compound	space group	system	functional	remark	highest phonon wavenumber at q = 0 (without LO–TO splitting) [cm^-1]	experiment
TiO2-II	-	ε = +1.6% along [001], all other strain components zero	Buckingham (force field)	without LO-TO splitting	827	unstrained TiO2 (rutile, P42/mnm): highest zone-centre phonon = 826 cm⁻¹ (Raman-active B2g mode)
fluorite-type LaH2	Fm-3m	+1.5% uniaxial strain along [001], other dimensions held	GGA-PBEsol	without LO-TO splitting	949	-
rock-salt ZrN	#225	-	r²SCAN	without LO-TO splitting	484	-
RbGeBrI2	#8	-	GGA-PBEsol	without LO-TO splitting	162	-
Ba2ScTaO6	#123	-	GGA-PBE	without LO-TO splitting	716	-
Ag3Zn3Sn2	#25	-	PET-MAD-S 1.6 (machine-learned potential)	doubtful: it relaxed to a cell whose proportions differ from the given one's by over 8%; without LO-TO splitting	169	-
ordered Hf0.5Zr0.5N	#123	ε = +2% along [100], all other strain components zero	r²SCAN	without LO-TO splitting	508	-
alpha-GeTe	R3m	at 6 GPa	GGA-PBEsol	doubtful: differences from other cells or methods may come from unequal k-meshes, smearings or other settings; without LO-TO splitting	93	GeTe (rhombohedral, R3m) at ambient pressure: highest zone-centre phonon = 122 cm⁻¹ (A1 mode, Raman)
ordered LuTa0.5Nb0.5O4	#3	-	MACE-MPA-0+D3(BJ) (machine-learned potential)	without LO-TO splitting	785	-
ordered W0.5Mo0.5S2	#187	ε = +3.6% along [0001], all other strain components zero	PBE+D3(BJ)	without LO-TO splitting	464	-
AlBNSb	#187	-	rVV10	without LO-TO splitting	907	-
TaSbSe5	#63	-	SevenNet-l3i5 (machine-learned potential)	without LO-TO splitting	273	-